Computed values

formula  space group  system  theory  reflectance at 589 nm [%]  refractive index at 589 nm
ScInN2 (scandium indium nitride)  Cmmm  (1+1) SL  G0W0+BSE  20.75  2.674